crystal  space group  case  functional  result
LaFe2AsN  Cmcm  neutral N vacancy, N-rich  r²SCAN  E_form 3.09 eV
(0001)-oriented MgLiB15C3N12 surface  P-3  -  r²SCAN  ionization potential 2.35 eV